Within B3LYP, TiO2 in C2/m is found to have a magnetic moment of 0.0 μB/atom.

ZnI<sub>2</sub>O<sub>6</sub> in #14 was studied in r2SCAN+rVV10, where its magnetic moment equals 0.0 μB/atom.

Within r2SCAN+rVV10, Bi<sub>4</sub>In<sub>2</sub>YLa in #6 is found to have a magnetic moment of 0.0 μB/atom.

NiFeAs<sub>6</sub> in #12 was studied in DFT (r2SCAN), where its magnetic moment equals 0.0 μB/atom.

IrNaSe<sub>2</sub> in #194 was studied in r2SCAN+rVV10, where its magnetic moment equals 0.0 μB/atom.

Al<sub>3</sub>ErSrSiO<sub>3</sub>N<sub>4</sub> in #186 was studied in DFT (r2SCAN) (remark: 4f moments left out), where its magnetic moment equals 0.0 μB/atom.

BiCa<sub>8</sub>Li<sub>2</sub>Na<sub>2</sub>Sb<sub>3</sub>O<sub>4</sub> in #47 was studied in r2SCAN+rVV10, where its magnetic moment equals 0.0 μB/atom.

Within DFT (r2SCAN), Ge<sub>3</sub>N<sub>4</sub> in #220 is found to have a magnetic moment of 0.0 μB/atom.

Within r2SCAN+rVV10, ilmenite-type KSbO<sub>3</sub> is found to have a magnetic moment of 0.0 μB/atom.

Within DFT (r2SCAN), GeSi3C4 in Pmn21 is found to have a magnetic moment of 0.0 μB/atom.

CaRhIn2 in Cmcm was studied in DFT (r2SCAN), where its magnetic moment equals 0.0 μB/atom.

Si<sub>5</sub>C<sub>2</sub>N<sub>4</sub> in #8 was studied in hybrid DFT (HSE06), where its magnetic moment equals 0.0 μB/atom.

WTa<sub>2</sub>Dy<sub>2</sub>CaN<sub>6</sub> in #62 was studied in DFT (r2SCAN) (remark: 4f moments left out), where its magnetic moment equals 0.0 μB/atom.

Au<sub>4</sub>SiO<sub>8</sub> in #115 was studied in r2SCANh, where its magnetic moment equals 0.0 μB/atom.

Within r2SCAN+rVV10, Lu<sub>2</sub>AsTe in #194 is found to have a magnetic moment of 0.0 μB/atom.

Within DFT (r2SCAN), W3Mo in Fm-3m is found to have a magnetic moment of 0.0 μB/atom.

Rb2BaGeTe4 in P213 was studied in r2SCAN+rVV10, where its magnetic moment equals 0.0 μB/atom.

Within DFT (r2SCAN), TlCuCd2Sb2S6 in I-42m is found to have a magnetic moment of 0.0 μB/atom.

akimotoite (MgSiO<sub>3</sub>) in #148 was studied in hybrid DFT (HSE06), where its magnetic moment equals 0.0 μB/atom.

Within DFT (r2SCAN), Be<sub>2</sub>Mn<sub>3</sub>Ge<sub>3</sub> in #63 is found to have a magnetic moment of 0.0 μB/atom.

Cu<sub>16</sub>O<sub>7</sub> in #217 was studied in DFT (r2SCAN), where its magnetic moment equals 0.0 μB/atom.

Within r2SCAN+U, In<sub>4</sub>MnCdO<sub>8</sub> in #216 is found to have a magnetic moment of 0.0 μB/atom.

Within r2SCAN+U, SnCr<sub>2</sub>O<sub>4</sub> in #166 is found to have a magnetic moment of 0.0 μB/atom.

Within r2SCAN+D4, Ge11S14 in Amm2 is found to have a magnetic moment of 0.0 μB/atom.